Simulation summary

[r2SCAN+rVV10] clean InP(110) surface, reaction H2S(g) → SH* + H* (dissociative adsorption; SH goes to the In atom and H to the P atom) at two top atoms that face each other across a trough (bare In and bare P), calculated in a cell of 1.47 square nanometers: S-In distance at the transition state (a bond that the reaction forms) = 2.61 Å, H-P distance at the transition state (a bond that the reaction forms) = 1.70 Å, S-H distance at the transition state (a bond that the reaction breaks) = 1.72 Å, lower bound on the transition state's imaginary frequency = 570 cm-1